| compound | case | theory | remark | quadrupole coupling C_Q of ¹⁷O [MHz] |
|---|---|---|---|---|
| a-InGaZnO$_{4}$ (cooling rate 3 K/ps) | O atom (bonded to 2 In and 2 Zn; 3.82 Å from the defect) at interstitial H (charge +1; as a hydroxyl; nearest metals Zn at 2.3 Å, Ga at 2.4 Å, Zn at 2.4 Å, In at 2.6 Å and Zn at 2.7 Å) | HSE06 on r2SCAN geometries | such values missed their lab check; a learned potential made the glass | 2.40 |